DFT results

At the time-dependent r²SCAN level, PtOs5B4 (space group P-6m2, No. 187) shows an energy loss at the strongest EEL peak by time-dependent density functional theory of 29.7 eV.